Calculated properties

Task: estimate the HSE06 result for β-Si3N4 (P63/m) (+2.25% shear strain between [0001] and [11-20]).
Answer: lowest optical phonon at the zone centre (negative if imaginary) 182.9 cm⁻¹

Task: estimate the PET-OMAD-S (machine-learned potential) result for ZnIn4N4S (R3m).
Answer: lowest optical phonon at the zone centre (negative if imaginary) 36.17 cm⁻¹

Q: What does GGA-PBEsol give for KGaH (R-3m)?
A: The lowest optical phonon at the zone centre (negative if imaginary) is 114.2 cm⁻¹.

Task: estimate the GGA-PBEsol result for Sn4C3Ge (I-42m).
Answer: lowest optical phonon at the zone centre (negative if imaginary) 92.96 cm⁻¹

Task: estimate the PET-OMAD-S (machine-learned potential) result for Ag2HgGeS4 (I-42m) (under biaxial strain of -3% in the (001) plane, other dimensions fixed).
Answer: lowest optical phonon at the zone centre (negative if imaginary) 17.07 cm⁻¹

Q: What does GGA-PBEsol give for LaCu4In (F-43m)?
A: The lowest optical phonon at the zone centre (negative if imaginary) is 103.9 cm⁻¹.

Task: estimate the GGA-PBEsol result for LiCa2AgCl6 (R3).
Answer: lowest optical phonon at the zone centre (negative if imaginary) 52.01 cm⁻¹, mean electronic relative permittivity 3.226, long-wavelength refractive index (mean over directions) 1.796 and birefringence (extraordinary less ordinary index) -0.006

Q: What does SevenNet-0 (machine-learned potential) give for KHfF5 (Immm)?
A: The lowest optical phonon at the zone centre (negative if imaginary) is -27.27 cm⁻¹.

Task: estimate the GGA-PBEsol result for Sc2Zr3Zn2 (R3m).
Answer: lowest optical phonon at the zone centre (negative if imaginary) 76.09 cm⁻¹

Task: estimate the PET-OMat-S+D3(BJ) (machine-learned potential) result for CdI2-type hafnium(IV) selenide (at 6 gigapascals).
Answer: lowest optical phonon at the zone centre (negative if imaginary) 110.5 cm⁻¹

Task: estimate the vdW-DF-cx result for silyl chloride (Cmc2_1) (at 4 gigapascals).
Answer: lowest optical phonon at the zone centre (negative if imaginary) 81.01 cm⁻¹

Q: What does HISS give for Rb2HgSiSe4 (I-42m) (with the lattice vectors of K2HgSiSe4)?
A: The lowest optical phonon at the zone centre (negative if imaginary) is 39.34 cm⁻¹.

Task: estimate the r²SCAN result for Be2ZnHgS4 (P-42m) ((001) plane strained biaxially by +1%).
Answer: lowest optical phonon at the zone centre (negative if imaginary) 66.36 cm⁻¹, mean electronic relative permittivity 5.885, long-wavelength refractive index (mean over directions) 2.426 and birefringence (extraordinary less ordinary index) 0.046

Q: What does GGA-PBEsol give for Pt5Zn (C2/m)?
A: The lowest optical phonon at the zone centre (negative if imaginary) is 68.88 cm⁻¹.

Q: What does GFN1-xTB (tight binding) give for ordered AlP0.5As0.5 (P3m1)?
A: The lowest optical phonon at the zone centre (negative if imaginary) is 67.33 cm⁻¹.

Q: What does PET-OMAD-S (machine-learned potential) give for Ga3BAs2Sb2 (Pmm2)?
A: The lowest optical phonon at the zone centre (negative if imaginary) is 49.07 cm⁻¹.

Task: estimate the GGA-PBEsol result for ZnAlSbS (R3m).
Answer: lowest optical phonon at the zone centre (negative if imaginary) 53.85 cm⁻¹

Task: estimate the r2SCAN+D3(BJ) result for InSbS3 (Cmc21).
Answer: lowest optical phonon at the zone centre (negative if imaginary) 29.48 cm⁻¹

Q: What does GGA-PBEsol give for MgZn3S4 (Pm)?
A: The lowest optical phonon at the zone centre (negative if imaginary) is 65.71 cm⁻¹, the mean electronic relative permittivity is 5.522 and the long-wavelength refractive index (mean over directions) is 2.350.

Task: estimate the HSE06 result for ZrRuFeGe (F-43m).
Answer: lowest optical phonon at the zone centre (negative if imaginary) 190.6 cm⁻¹

Q: What does r²SCAN give for InAl3NSb3 (R3m)?
A: The lowest optical phonon at the zone centre (negative if imaginary) is 36.89 cm⁻¹.

Task: estimate the LDA result for Sr2SnI6 (C2/m) ((001) plane strained biaxially by -1.5%).
Answer: lowest optical phonon at the zone centre (negative if imaginary) 15.32 cm⁻¹

Q: What does PET-MAD-S 1.6 (machine-learned potential) give for TaSnSi2CGe3 (Cm)?
A: The lowest optical phonon at the zone centre (negative if imaginary) is 63.46 cm⁻¹.

Q: What does PET-MAD-S 1.6+D3(BJ) (machine-learned potential) give for indium(II) selenide (C2/m) ((100) plane strained biaxially by +0.75%) (remark: doubtful: it relaxed to a cell whose proportions differ from the given one's by over 8%)?
A: The lowest optical phonon at the zone centre (negative if imaginary) is 58.79 cm⁻¹.

Q: What does GGA-PBEsol give for BaSrAuZn (R3m)?
A: The lowest optical phonon at the zone centre (negative if imaginary) is 54.78 cm⁻¹, the resistivity from phonons at 300 K (in the basal plane) is 39.17 μΩ cm, the resistivity from phonons at 300 K (along c) is 46.40 μΩ cm, the electron-phonon coupling constant λ is 0.453 and the electrons' mean free path at 300 K is 5.263 nm.

Q: What does r²SCAN give for ZnHg4Se2Te3 (I-4m2)?
A: The lowest optical phonon at the zone centre (negative if imaginary) is 12.84 cm⁻¹.

Task: estimate the vdW-DF-cx result for LiVCoAl (F-43m) ((001) plane strained biaxially by +2.4%).
Answer: lowest optical phonon at the zone centre (negative if imaginary) 217.6 cm⁻¹

Task: estimate the r²SCAN result for ordered Cd0.2Hg0.8S (Imm2).
Answer: lowest optical phonon at the zone centre (negative if imaginary) 19.76 cm⁻¹

Task: estimate the PET-OMat-S (machine-learned potential) result for Ga4Al2PSb5 (P3m1).
Answer: lowest optical phonon at the zone centre (negative if imaginary) 28.99 cm⁻¹

Task: estimate the r²SCAN result for orthorhombic ZnGeN2 (Pna21) (+1.5% biaxial strain in the (001) plane).
Answer: lowest optical phonon at the zone centre (negative if imaginary) 130.3 cm⁻¹, mean electronic relative permittivity 5.597 and long-wavelength refractive index (mean over directions) 2.366
As measured, ZnGeN2 (Pna21) has a refractive index of 2.46 (film, at 632.8 nm, along c, ellipsometry).

Task: estimate the GGA-PBEsol result for Pd3PtAg2S6 (P-3m1) (at 16 GPa).
Answer: lowest optical phonon at the zone centre (negative if imaginary) 86.80 cm⁻¹

Task: estimate the HSE06 result for TiRu3C (Pm-3m).
Answer: lowest optical phonon at the zone centre (negative if imaginary) 103.2 cm⁻¹